DFT results

[DFT-LDA] Ga2AlLi3O6 in C2/m (remark: doubtful: it includes the strain energy of another functional's geometry): enthalpy of mixing ΔH_mix from the R-3m end members LiAlO2 and LiGaO2 = 7.704 meV/atom